When a Zn atom (bonded to 4 O at 1.91 to 2.12 Å) in InGaZnO4 in a low-density amorphous state at 5.53 g/cm³ (sample 3, generated by quenching, no defect introduced) is calculated with HSE06 on r2SCAN geometries (remark: such values missed their lab check; a learned potential made the glass), the ⁶⁷Zn quadrupolar coupling constant C_Q is 23.4 MHz.